Computed values

Compound, Case, Functional, Remark, Thermochemical threshold at 0 K [eV]
the gas-phase dissociative ionization e⁻ + PhSH → Ph + SH⁺ + 2 e⁻, parent molecule: benzenethiol, B2GP-PLYP-D3(BJ)//ωB97X-D3(BJ), not checked against measurements, 13.99
gas-phase dissociative ionization e⁻ + InMe2Cl → InMe2 + Cl⁺ + 2 e⁻, -, r2SCAN-D4//ωB97X-D3(BJ), not checked against measurements, 17.32
the gas-phase dissociative electron attachment e⁻ + Ru(O2CH)2 → Ru(O2CH)⁻ + O2CH, -, B2GP-PLYP-D3(BJ)//ωB97X-D3(BJ), not checked against measurements, 3.49
electron-induced ion-pair dissociation of gaseous HOCH2CH2OH into OH⁻ and rearranged CH2CH2OH⁺, parent molecule: ethylene glycol, PBE0-D3(BJ)//ωB97X-D3(BJ), not checked against measurements, 8.75
dissociative electron capture by gaseous CHF2CN to give CHFCN + F⁻, parent molecule: difluoroacetonitrile, r2SCAN-D4//ωB97X-D3(BJ), not checked against measurements, 1.01
the gas-phase ion-pair formation e⁻ + C2F5 → CF3CF⁺ + F⁻ + e⁻, parent molecule: pentafluoroethyl radical, CCSD(T)//ωB97X-D3(BJ), not checked against measurements, 11.82
gas-phase dissociative ionization e⁻ + Hacnac → CH3NHC(CH)CH3⁺ (rearranged) + CH3CO + 2 e⁻, parent molecule: 4-methylamino-3-penten-2-one, B2GP-PLYP-D3(BJ)//ωB97X-D3(BJ), this method's mean absolute error is over its lab check's limit, 9.25
gas-phase ion-pair formation e⁻ + WOCl4(NCMe) → WOCl4⁻ + MeCN⁺ + e⁻, NCMe: acetonitrile, PBE0-D3(BJ)//ωB97X-D3(BJ), not checked against measurements, 8.90
the gas-phase dissociative ionization e⁻ + ZrCl(NH2) → Zr(NH2) + Cl⁺ + 2 e⁻, -, CCSD(T)//ωB97X-D3(BJ), not checked against measurements; a ground state's spin is unsure, 17.93
H⁺ fragment ion production via e⁻ + IrH(PF3)3 → Ir(PF3)3 + H⁺ + 2e⁻ in the gas phase, -, B2GP-PLYP-D3(BJ)//ωB97X-D3(BJ), not checked against measurements, 17.04
"gas-phase electron–CrBr4 collision process yielding the CrBr3⁺ fragment ion, a neutral Br atom and 2 free electrons", -, PBE0-D3(BJ)//ωB97X-D3(BJ), not checked against measurements; the double hybrid and the other functionals disagree; a ground state's spin is unsure, 11.60
gas-phase dissociative electron attachment e⁻ + InMe(NHMe) → InMe + NHMe⁻, -, PBE0-D3(BJ)//ωB97X-D3(BJ), not checked against measurements, 1.01